Computed values

InGaZnO₄ in the amorphous phase, O atom (bonded to 2 In and 1 Zn; 2.81 Å from the defect) at an O vacancy holding one H (charge -1; as H on metal; the missing O was bonded to 1 In, 1 Ga and 1 Zn; nearest metals Zn at 2.0 Å, In at 2.1 Å, Ga at 2.2 Å, Ga at 2.6 Å and Ga at 2.9 Å) by DFT-r2SCAN (remark: such values missed their lab check; a learned potential made the glass; it may ionize in a larger cell; metals trap two of the electrons, and in HSE06 such forms are almost never as stable as charge +1) -> C_Q(¹⁷O) 5.41 MHz, EFG tensor asymmetry 0.60